First-principles data

crystal; system; theory; remark; ΔE relative to I-43d [meV per atom]
beta-silicon nitride; starting from the P63/m structure; r2SCAN; doubtful: it includes the strain energy of another functional's geometry; -97.35